First-principles data

adsorbed iridium cluster of 2 atoms on clean TiN(100), most stable structure located, not reacted with the substrate / DFT-PBEsol (remark: the same calculation in r2SCAN+rVV10 missed its lab check) / energy released per atom when isolated adatoms aggregate into the cluster (positive if exothermic): 0.58 eV / energy to remove one atom from the cluster as an isolated adatom: 1.17 eV / E_form per atom (vs. bulk metal): 2.49 eV / per-atom atomisation energy of the adsorbed cluster into gas-phase atoms, leaving the clean slab: 5.88 eV
6-atom Bi cluster on H-passivated Si(111) with one H per surface Si atom, most stable structure located, not reacted with the substrate / DFT-PBEsol (remark: the same calculation in r2SCAN+rVV10 missed its lab check; rests on an intact structure that is metastable against reacting with the surface) / energy released per atom when isolated adatoms aggregate into the cluster (positive if exothermic): 2.29 eV / energy to remove one atom from the cluster as an isolated adatom: 2.94 eV
Cu_2 supported on α-cristobalite SiO2(101) at a surface NH2 coverage of 4.9 nm⁻², most stable structure located, not reacted with the substrate / rev-vdW-DF2 (remark: the same calculation in r2SCAN+rVV10 missed its lab check; may include a change of the surface itself; the surface is metastable, as it has a lower form) / energy released per atom when isolated adatoms aggregate into the cluster (positive if exothermic): 1.03 eV / energy to remove one atom from the cluster as an isolated adatom: 2.06 eV / E_form per atom (vs. bulk metal): 1.79 eV / per-atom atomisation energy of the adsorbed cluster into gas-phase atoms, leaving the clean slab: 1.81 eV